C40 TaSi2, Re incorporated on the Ta sublattice, 1-in-18 replacement / DFT-PBEsol / DOS within ~0.4 eV of EF 0.296 states/eV per atom
Al3 Cu3 Pt4 [P3m1], neutral Pt vacancy (next to 4 Al and 4 Cu), 30 atoms per supercell / rev-vdW-DF2 / DOS within ~0.4 eV of EF 0.368 states/eV per atom
Si1 V6 W1 [Pm-3], neutral vanadium vacancy, 32 atoms per supercell / DFT-PBEsol / DOS within ~0.4 eV of EF 1.015 states/eV per atom
Al3N2As [P63mc] / HSEsol / DOS within ~0.4 eV of EF 0.067 states/eV per atom
BaYAu2 [P4/mmm], Ag substituting for Au, 1 in 16 / MS1 / DOS within ~0.4 eV of EF 0.733 states/eV per atom
Ba2Hg [I4/mmm], Ga substituting for Hg, 1 in 9 / DFT-r2SCAN / DOS within ~0.4 eV of EF 0.885 states/eV per atom
Al1 Ca2 Ge3 Pd4 [P-4m2], In incorporated on the Al sublattice, 1-in-4 replacement / DFT-PBEsol / DOS within ~0.4 eV of EF 0.517 states/eV per atom
Rh7 Sb6 Yb4 [Im-3m] / AM05 / DOS within ~0.4 eV of EF 0.409 states/eV per atom
Cu1 Rh1 Si2 Zr1 [I-4m2], Zn incorporated on the Cu sublattice, 1-in-5 replacement / r²SCAN+D3(BJ)-ATM+SOC / DOS within ~0.4 eV of EF 0.388 states/eV per atom
WMoGe4 [Cmmm], neutral Ge vacancy (next to 5 Ge, 3 Mo and 2 W), 36-atom cell / DFT-HSE06 / DOS within ~0.4 eV of EF 0.294 states/eV per atom
Al1 Pd2 [Pnma], Ga incorporated on the Pd sublattice (site 2 of 2), 1-in-16 replacement / DFT-HSE06 / DOS within ~0.4 eV of EF 0.203 states/eV per atom
Ag7Cu2In3 [Pm], Sn substituting for In (12-fold site), 1 in 9 / DFT-r2SCAN / DOS within ~0.4 eV of EF 0.284 states/eV per atom
ordered LaZnAl0.5In0.5 [Cm] / AM05 / DOS within ~0.4 eV of EF 0.644 states/eV per atom
Ba2 O6 Ru1 Ti1 [Cmmm] / DFT-PBEsol (remark: doubtful: it relaxed to a cell whose proportions differ from the given one's by over 8%) / DOS within ~0.4 eV of EF 0.357 states/eV per atom / maximum local spin moment 0.000 μ_B
Sc2HfTaC4 [P2/m], neutral Sc-on-Hf antisite, 32-atom cell / AM05 / DOS within ~0.4 eV of EF 0.364 states/eV per atom
Ag3 Cu1 Pd4 [C2/m] / DFT-HSE06 / DOS within ~0.4 eV of EF 0.311 states/eV per atom
Ga1 Mg4 Sn3 [P4/mmm], neutral Sn self-interstitial, 32 atoms per supercell / DFT-HSE06 (remark: doubtful) / DOS within ~0.4 eV of EF 0.381 states/eV per atom
Cu5 Na8 O10 [Cm], neutral Na vacancy (site 4 of 5), 46 atoms per supercell / DFT-HSE06 / DOS within ~0.4 eV of EF 0.052 states/eV per atom / spin polarisation in the vicinity of the Fermi level 61.65 % / total spin magnetic moment of the cell 5 μ_B / maximum local spin moment 0.705 μ_B
YIr6Ge3Si [P-6m2], neutral Ge vacancy, 33-atom cell / DFT-r2SCAN / DOS within ~0.4 eV of EF 0.419 states/eV per atom
S4 Sn3 Te4 Ti1 [C2/m], Cl incorporated on the S sublattice, 1-in-12 replacement / BEEF-vdW / DOS within ~0.4 eV of EF 0.410 states/eV per atom
Sc6Ru5Ge [Immm], neutral Sc-on-Ru antisite (site 2 of 3), 24-atom cell / DFT-r2SCAN / DOS within ~0.4 eV of EF 0.438 states/eV per atom
Ni3 W1 [I4/mmm] / DFT-PBEsol / DOS within ~0.4 eV of EF 0.676 states/eV per atom
Au8 Cu1 Sn2 [C2/m] / DFT-r2SCAN / DOS within ~0.4 eV of EF 0.308 states/eV per atom
Ge1 N3 Ti4 [P63/mmc], In incorporated on the Ge sublattice, 16.7% In-doped / BEEF-vdW / DOS within ~0.4 eV of EF 0.453 states/eV per atom